Zn4B6O12S [I-43m], holes
functional: r2SCAN+SOC
remark: The holes are so heavy that they may hop rather than move in bands, which the calculation assumes
S at carrier concentration 1e+18 cm⁻³ and T = 300 K: 837 μV/K
S at carrier concentration 1e+19 cm⁻³ and T = 300 K: 639 μV/K
S at carrier concentration 1e+20 cm⁻³ and T = 300 K: 441 μV/K
S at carrier concentration 1e+21 cm⁻³ and T = 300 K: 243 μV/K

AgF4Y [P4/mmm], conduction electrons
functional: HSE06+SOC
S at carrier concentration 1e+18 cm⁻³ and T = 300 K: -422 μV/K
S at carrier concentration 1e+19 cm⁻³ and T = 300 K: -230 μV/K
S at carrier concentration 1e+20 cm⁻³ and T = 300 K: -78 μV/K

elpasolite Cl6Cs2NaY, conduction electrons
functional: HSE06+SOC
S at carrier concentration 1e+18 cm⁻³ and T = 300 K: -646 μV/K
S at carrier concentration 1e+19 cm⁻³ and T = 300 K: -449 μV/K
S at carrier concentration 1e+20 cm⁻³ and T = 300 K: -259 μV/K
S at carrier concentration 1e+21 cm⁻³ and T = 300 K: -105 μV/K

HK3O8Se2 [C2/c], conduction electrons
functional: r2SCAN+SOC
S at carrier concentration 1e+18 cm⁻³ and T = 300 K: -428 μV/K
S at carrier concentration 1e+19 cm⁻³ and T = 300 K: -235 μV/K
S at carrier concentration 1e+20 cm⁻³ and T = 300 K: -80 μV/K

NaYTiO4 [Pbcm], holes
functional: r2SCAN+SOC
S at carrier concentration 1e+18 cm⁻³ and T = 300 K: 564 μV/K
S at carrier concentration 1e+19 cm⁻³ and T = 300 K: 367 μV/K
S at carrier concentration 1e+20 cm⁻³ and T = 300 K: 177 μV/K
S at carrier concentration 1e+21 cm⁻³ and T = 300 K: 93 μV/K

BS3Y [P2_1/c], valence-band holes
functional: r2SCAN+SOC
S at carrier concentration 1e+18 cm⁻³ and T = 300 K: 612 μV/K
S at carrier concentration 1e+19 cm⁻³ and T = 300 K: 414 μV/K
S at carrier concentration 1e+20 cm⁻³ and T = 300 K: 222 μV/K
S at carrier concentration 1e+21 cm⁻³ and T = 300 K: 77 μV/K

CaSn4Se5 [Immm], holes
functional: HSE06+SOC
S at carrier concentration 1e+18 cm⁻³ and T = 300 K: 276 μV/K
S at carrier concentration 1e+19 cm⁻³ and T = 300 K: 115 μV/K
S at carrier concentration 1e+20 cm⁻³ and T = 300 K: 60 μV/K

BaTe2 [I4/mcm], electrons
functional: HSE06+SOC
S at carrier concentration 1e+18 cm⁻³ and T = 300 K: -555 μV/K
S at carrier concentration 1e+19 cm⁻³ and T = 300 K: -358 μV/K
S at carrier concentration 1e+20 cm⁻³ and T = 300 K: -179 μV/K
S at carrier concentration 1e+21 cm⁻³ and T = 300 K: -75 μV/K

Ba4F2O3 [C2/m], valence-band holes
functional: r2SCAN+SOC
remark: The holes are so heavy that they may hop rather than move in bands, which the calculation assumes
S at carrier concentration 1e+18 cm⁻³ and T = 300 K: 727 μV/K
S at carrier concentration 1e+19 cm⁻³ and T = 300 K: 529 μV/K
S at carrier concentration 1e+20 cm⁻³ and T = 300 K: 329 μV/K
S at carrier concentration 1e+21 cm⁻³ and T = 300 K: 123 μV/K

KScF4 [C2/m], electrons
functional: r2SCAN+SOC
S at carrier concentration 1e+18 cm⁻³ and T = 300 K: -672 μV/K
S at carrier concentration 1e+19 cm⁻³ and T = 300 K: -473 μV/K
S at carrier concentration 1e+20 cm⁻³ and T = 300 K: -272 μV/K
S at carrier concentration 1e+21 cm⁻³ and T = 300 K: -54 μV/K

S3Ti [P2_1/m], conduction electrons
functional: HSE06+SOC
S at carrier concentration 1e+18 cm⁻³ and T = 300 K: -512 μV/K
S at carrier concentration 1e+19 cm⁻³ and T = 300 K: -316 μV/K
S at carrier concentration 1e+20 cm⁻³ and T = 300 K: -138 μV/K
S at carrier concentration 1e+21 cm⁻³ and T = 300 K: -34 μV/K

spinel MgS4Y2 [Fd-3m], conduction electrons
functional: r2SCAN+SOC
S at carrier concentration 1e+18 cm⁻³ and T = 300 K: -394 μV/K
S at carrier concentration 1e+19 cm⁻³ and T = 300 K: -204 μV/K
S at carrier concentration 1e+20 cm⁻³ and T = 300 K: -66 μV/K

beta-TaON [P21/c], electrons
functional: HSE06+SOC
S at carrier concentration 1e+18 cm⁻³ and T = 300 K: -477 μV/K
S at carrier concentration 1e+19 cm⁻³ and T = 300 K: -283 μV/K
S at carrier concentration 1e+20 cm⁻³ and T = 300 K: -116 μV/K
S at carrier concentration 1e+21 cm⁻³ and T = 300 K: -53 μV/K

HfLi2O3 [C2/c], conduction electrons
functional: r2SCAN+SOC
S at carrier concentration 1e+18 cm⁻³ and T = 300 K: -478 μV/K
S at carrier concentration 1e+19 cm⁻³ and T = 300 K: -283 μV/K
S at carrier concentration 1e+20 cm⁻³ and T = 300 K: -118 μV/K
S at carrier concentration 1e+21 cm⁻³ and T = 300 K: -56 μV/K

Cu2MgSe3SiTe [Cm], conduction electrons
functional: HSE06+SOC
S at carrier concentration 1e+18 cm⁻³ and T = 300 K: -273 μV/K
S at carrier concentration 1e+19 cm⁻³ and T = 300 K: -108 μV/K
S at carrier concentration 1e+20 cm⁻³ and T = 300 K: -49 μV/K

AgAsS [Pnma], conduction electrons
functional: r2SCAN+SOC
remark: The undoped crystal's own electrons and holes change the coefficient by 10 μV/K or more up to 10¹⁹ per cm³ at 300 K, up to 10¹⁹ at 600 K and up to 10²⁰ at 900 K, and the second set's often at heavier doping and lower temperature too. Those values hang on the gap, and on giving electrons and holes the same relaxation time. r2SCAN usually makes a gap too narrow. HSE06 gives these bands a gap of 0.60 eV
S at carrier concentration 1e+18 cm⁻³ and T = 300 K: -145 μV/K
S at carrier concentration 1e+19 cm⁻³ and T = 300 K: -251 μV/K
S at carrier concentration 1e+20 cm⁻³ and T = 300 K: -112 μV/K
S at carrier concentration 1e+21 cm⁻³ and T = 300 K: -34 μV/K